Simulation summary

[r2SCAN] tetragonal titanium phosphide (TiP2) [P4/nmm, #129]: magnetic moment = 0.00 μB/atom
[optB86b-vdW] tetragonal palladium scandium ruthenium telluride (PdSc2RuTe2) [P-4m2, #115]: magnetic moment = 0.00 μB/atom
[r2SCAN] orthorhombic Sm3SbO7 [Amm2, #38] (remark: 4f moments left out): magnetic moment = 0.00 μB/atom
[rev-vdW-DF2] trigonal lithium hydride (Li2H) [P-3m1, #164]: magnetic moment = 0.00 μB/atom
[r2SCAN] tetragonal copper oxide (CuO) [P4_2/mmc, #131]: magnetic moment = 0.00 μB/atom
[r2SCAN] tetragonal SrTh2N2H4 [I4/mmm, #139]: magnetic moment = 0.00 μB/atom
[r2SCAN] B2 FeRh [Pm-3m]: magnetic moment = 2.21 μB/atom [lab value: saturation moment per atom 1.85 μB (CsCl-type, polycrystal, 52.0 at.% Rh; high-temperature ferromagnetic phase, extrapolated to 0 K, magnetization)]
[r2SCAN] TlInSiTe4 [I-4]: magnetic moment = 0.00 μB/atom
[r2SCAN+U] MgVO2 [P4/mmm]: magnetic moment = 0.00 μB/atom
[r2SCAN] LiLaSbH [P3m1]: magnetic moment = 0.00 μB/atom
[r2SCAN+rVV10] orthorhombic barium magnesium sulfide (BaMgS2) [Cmc2_1, #36]: magnetic moment = 0.00 μB/atom
[r2SCAN+rVV10] monoclinic Zn2GaTe2Cl3 [Cm, #8]: magnetic moment = 0.00 μB/atom
[r2SCAN] MgTaN2 [I41/amd]: magnetic moment = 0.00 μB/atom
[r2SCAN] cubic magnesium thallium hydride (MgTlH3) [Pm-3m, #221]: magnetic moment = 0.00 μB/atom
[r2SCAN+rVV10] rhombohedral TlIF6 [R-3, #148]: magnetic moment = 0.00 μB/atom
[r2SCAN] CaMg2Au4 [I4/mmm]: magnetic moment = 0.00 μB/atom